DFT results

Crystal	Symmetry	System	Method	Remark	Result
AlPtW$_6$	Pm$\bar{3}$	(001) in-plane biaxial strain of +1.5%	LDA+SOC	-	theoretical band gap 0.00 eV
LiInS	P4/mmm	-	MACE-MPA-0 (machine-learned potential)	without LO-TO splitting	highest zone-center phonon 299 cm⁻¹
La3GeN3O2	Fmm2	-	AM05	doubtful: it includes the strain energy of another functional's geometry	formation energy -1.80 eV per atom
Ni$_2$WTiSi$_4$	P2/m	under 4 GPa pressure	DFT-PBEsol	-	density of states within about 0.2 eV of the Fermi level 0.463 states/eV per atom
Mo$_2$W$_2$SeTe$_7$	P3m1	+2% equibiaxial strain in (0001), other strain components zero	rev-vdW-DF2	doubtful	energy relative to the unstrained cell 9.261 meV/atom
TiBi$_2$MgO$_6$	R$\bar{3}$	(0001) in-plane biaxial strain of +0.5%	DFT-PBEsol	-	energy relative to the unstrained cell 0.422 meV/atom; mean in-plane stress, positive in tension 1.334 GPa
Bi3SbSe6	R3m	-	SCAN	doubtful: it includes the strain energy of another functional's geometry	formation energy -0.28 eV per atom
Hf2NbTi3C6	C2/m	-	DFT-PBE	-	volume 11.2 Å³ per atom